Calculated properties

Formula	Symmetry	Case	Method	Remark	Result
CoPdCu$_{2}$N	P4/mmm	-4.5% (001) biaxial strain, out-of-plane dimension fixed	SCAN+rVV10	-	spin polarization near E$_{F}$ -75.81 %; highest spin magnetic moment among all atomic sites 1.536 Bohr magnetons; average of the two in-plane principal stresses (tension taken as positive) -27.59 GPa
Ba2CuTeO6	I4/mmm	-	PBEsol	doubtful: two programs disagree under PBEsol	spin polarization near E$_{F}$ -27.14 %